DFT results

| formula | system | functional | remark | equilibrium charge state for E<sub>F</sub> = E<sub>VBM</sub> of a-InGaZnO<sub>4</sub> [e] |
|---|---|---|---|---|
| O vacancy with added NH near the interface of amorphous SiO<sub>2</sub> on amorphous InGaZnO<sub>4</sub> | depth in a-InGaZnO<sub>4</sub> = 1.3 Å, relative to interface 1 | hybrid DFT (HSE06) | one site in one model; shallow levels aren't counted; the passivant doesn't stay bonded at the defect; the defect moves or rebonds away from this site; a more oxidized form may be more stable | 6 |